DFT results

According to SevenNet-l3i5 (machine-learned potential), ScMnGe in P-62m has a volume of 16 Å³/atom.
At the DFT (r2SCAN) level, Bi3O4At in P4/mmm, #123 shows an onset of strong absorption (10 per μm) of 2.868 eV, a reflectance at 589 nm of 23.68 %, a refractive index at 589 nm of 2.877, an extinction coefficient at 589 nm of 0.218, a refractive index at 193 nm of 1.948 and an extinction coefficient at 193 nm of 1.797.
At the DFT (PBEsol) level, Sn3HgPb2S6 in C2/m, #12 shows a volume of 24 Å³/atom.
According to MS-PBEl, Ni3B2 in Immm, #71 (remark: doubtful: it includes the strain energy of another functional's geometry) has a formation energy of -0.2 eV/atom.
According to MS-B86bl, SnPbTe2 in C2/m, #12 (remark: doubtful: it includes the strain energy of another functional's geometry) has an energy relative to the C2/m order of 0.307 meV/atom.
At the MS-B86bl level, In4Mn2Sc in I4/mmm, #139 shows a magnetic moment of 1.0 μB/atom.
According to DFT (PBEsol), AlGaCu2Se4 in Aem2, #39 ((001) biaxial strain, ε = +1.2%) has an energy relative to the unstrained cell of 1.435 meV/atom and a mean in-plane stress, positive in tension of 0.902 GPa.
According to DFT (r2SCAN), Li4EuP3 in P4/mmm, #123 has a transverse speed of sound in a polycrystal of 3.423 km/s and an elastic Debye temperature of 435.0 K.